formula & symmetry & theory & average distance from the Ni site to its 12 nearest neighbors [Å] \\
\hline
NiCu₆ & C2/m & DFT (PBEsol) & 2.495 \\
Ni2Cu3Au3 & P2/m & r2SCAN meta-GGA & 2.634 \\